First-principles data

## monoclinic HfO2 [P2_1/c], magnesium-sulfur pair (Mg_Hf–S_O), charge state +2, at the O site coordinated by 3 Hf at 2.04–2.14 Å
DFT (r2SCAN) results
remark: such values missed their lab check
O 1s binding energy shift relative to defect-free bulk in the initial-state approximation (single atom 5.1 Å from the defect centre): 0.58 eV
O 1s binding energy shift relative to defect-free bulk in the initial-state approximation (single atom 5.5 Å from the defect centre): 0.76 eV